First-principles data

tetragonal Cr2W3 (space group No. 123), (101) surface plane, 11.9 Å slab by PET-OMat-S (machine-learned potential) -> E_surf 3.40 J m⁻²